cubic Ni2Y2O7 [Fd-3m], N_O defect (next to 2 Ni), 1 in 28 by HSE06 hybrid DFT => computed width of the largest electronic gap close to EF 1.515 eV, computed gap between the highest occupied and lowest unoccupied levels 1.515 eV, total spin magnetic moment of the cell 1 μ_B, maximum atom-resolved spin moment 0.884 μ_B
cubic NiMn2Cr [Fm-3m] by GGA-PBEsol (remark: doubtful) => N(E) within ~0.4 eV of EF 1.101 states/eV per atom, spin polarization ratio near the Fermi energy -38.74 %, maximum atom-resolved spin moment 2.389 μ_B
tetragonal InPd2Hf [P4/mmm] by r2SCAN meta-GGA => atomic volume 18.1 Å³/atom
CaZnGe [P31m] by HSE12s => N(E) within ~0.4 eV of EF 0.092 states/eV per atom
LaYNiCu [Amm2], (110) surface, 8.5 Å film by r²SCAN+rVV10 => work function φ 2.58 eV
Co5NiGa6 [Cmmm], (010) surface, 18.1 Å film by SOGGA => computed bandgap energy 0.00 eV
MnHfAs2O8 [I-4m2] by HSE06 hybrid DFT (remark: not the ground state) => computed width of the largest electronic gap close to EF 3.604 eV, computed gap between the highest occupied and lowest unoccupied levels 3.604 eV, maximum atom-resolved spin moment 4.481 μ_B
monoclinic Au2Ba8P(100) surface [C2/m], 13.2 Å film by HSE06 hybrid DFT => N(E) within ~0.2 eV of EF 0.744 states/eV per atom
orthorhombic FeTaAs [Pnma], Mo_Ta defect, 1 in 8 by N12 => N(E) within ~0.4 eV of EF 0.629 states/eV per atom
YTlSeTe [R3m], Zr substituting for Y, 1 in 7 by HSE06 hybrid DFT => computed gap between the highest occupied and lowest unoccupied levels 0.544 eV, total spin magnetic moment of the cell 1 μ_B, maximum atom-resolved spin moment 0.573 μ_B
SrAu4As2 [P42/mnm], neutral As vacancy, 28-atom cell by HSE06 hybrid DFT => N(E) within ~0.4 eV of EF 0.211 states/eV per atom
rhombohedral Cu2Ag7 [R-3], Cd_Cu defect, 1 in 8 by HSE06 hybrid DFT (remark: doubtful) => N(E) within ~0.4 eV of EF 0.207 states/eV per atom
La3CoGa3Ge2 [P-62m], (10-10) surface, 6.2 Å film by HSE06 hybrid DFT => net spin moment 0.12 μ_B/atom
Ta14WMo [P4/mmm], neutral H interstitial, 32-atom cell, from the pure elements by HSE06 hybrid DFT (remark: doubtful: it includes the strain energy of another functional's geometry) => ΔEf -0.54 eV
hexagonal Al3Ga2PtSc3(10-10) surface [P-62m], 17.3 Å film by HSE06 hybrid DFT => work function φ 3.81 eV
triclinic Cd2B2O5 [P-1], Cu_Cd defect (site 2 of 2), 1 in 8 by r²SCAN+D4 => total spin magnetic moment of the cell 1 μ_B, maximum atom-resolved spin moment 0.725 μ_B
orthorhombic AuLa [Pnma] by PET-MAD-S 1.6 (machine-learned potential) => E_form -0.88 eV per atom
hexagonal InAuZr [P6_3mc] by r²SCAN+SOC (remark: doubtful: it includes the strain energy of another functional's geometry) => E_form -0.58 eV per atom
trigonal HfZnN2 [P3m1], Ge_N defect (6-fold site), 1 in 18 by GGA-PBEsol => ΔE_sub 4.29 eV
rhombohedral SnAg2PdMg4 [R-3m], neutral V_Ag defect, 32-atom cell by r²SCAN+rVV10 => N(E) within ~0.4 eV of EF 0.273 states/eV per atom
W3Mo2S5Se5 [Cm] by r²SCAN-L => computed bandgap energy 1.01 eV
hexagonal ScLuY2O6 [P-6m2] by MACE-MPA-0 (machine-learned potential) => atomic volume 14.3 Å³/atom
hexagonal MnHf6P2 [P-62m] by DFT-LDA => net spin moment 0.00 μ_B/atom
BaAg2InSe4 [I-42m], (100) surface, 7.2 Å film by r2SCAN meta-GGA => ⟨dNN⟩ 2.629 Å, film thickness (nucleus to nucleus) 6.664 Å, minimum nearest-neighbour distance 2.517 Å